First-principles data

clean Ge(001)-(2×1), reaction SiH3CH3(g) → SiH2CH3* + H* (dissociative adsorption; SiH2CH3 goes to the Ga atom and H to the Ge atom) at the two atoms of one dimer (bare Ge and bare Ga), 2.56 nm² cell by HSE06-D3(BJ)//r²SCAN+rVV10 (remark: not checked against measurements; one fragment hasn't reached its own site; other bonds change too) -> reaction energy (from the separated reactants to the product) -0.14 eV
vacuum-separated HfO$_{2}$ (011) slab containing 4 cation layers and constructed from the monoclinic structure (space group P21/c), bare by r²SCAN+rVV10 (remark: the same calculation in HSE06 missed its lab check; the k-mesh can miss a band edge) -> ionisation energy (from the bulk band edge, mean of both faces) 6.39 eV
isolated Ne⁰–Ta⁰ atom pair, lowest electronic state found, relative to the separate atoms by scalar-relativistic LDA (remark: not checked against measurements) -> interaction energy (0.6 Å apart) 573.2 eV, interaction energy (0.7 Å apart) 322.3 eV
Au adatom on free-standing O-doped 1H-MoSe$_{2}$ monolayer (one upper-face Se replaced by O) by RPBE on r²SCAN+rVV10 geometries (remark: not checked against measurements) -> barrier to pass through the sheet from where it lands (from above) 4.17 eV, barrier to pass through the sheet from where it lands (from below) 4.20 eV
W in hcp Ru at the symmetric tilt grain boundary with boundary plane (10$\bar{1}$1) and rotation axis [1$\bar{2}$10], one solute atom per 0.66 nm² by RPBE (remark: only its sign in r2SCAN was checked against measurements) -> Rice-Wang change in the work of separation per solute atom (negative if embrittling) (solute left where the cleavage finds it) 0.52 eV
PtCl₂(CO)₂ + SiH₂I₂ → PtClI(CO)₂ + SiH₂ClI (gas-phase ligand exchange) by r²SCAN-D4//ωB97X-D3(BJ) (remark: not checked against measurements) -> activation enthalpy at 298 K (from separated reactants, singlet path) 71.0 kJ/mol
the gas-phase dissociative ionization e⁻ + ZrH(NHMe)3 → Zr(NHMe)3 + H⁺ + 2 e⁻ by ωB97M-V//ωB97X-D3(BJ) (remark: not checked against measurements) -> thermochemical threshold energy at 0 K 16.68 eV
HF$_{2}$⁻-induced splitting of Si(GeH$_{3}$)(OH)$_{2}$-GeH$_{3}$ (SiGe model cluster) at its Si–Ge bond under aqueous conditions, 3 further explicit waters, etchant at 1 mol/L, associative path by LC-ωPBE-D3(BJ)/SMD//B3LYP-D4 (remark: this method missed its lab check) -> Gibbs energy of the product complex relative to the separated reactants (25 °C) -79.6 kJ/mol